DFT results

2H-aluminium nitride, complex of an Al vacancy defect and a Zn atom occupying an Al lattice site, charge -1, spin 3/2, about Cs symmetry, nucleus: Al with 4 N at 1.83 to 1.90 Å, 3.86 Å from the atom with the most spin, mean of 2 alike | r2SCAN on HSE06 geometries (remark: the isotropic part lacks core polarization) | ²⁷Al Fermi contact coupling A_iso: -7.91 MHz | ²⁷Al dipolar hyperfine coupling b (A_∥ = a_iso + 2b): 0.35 MHz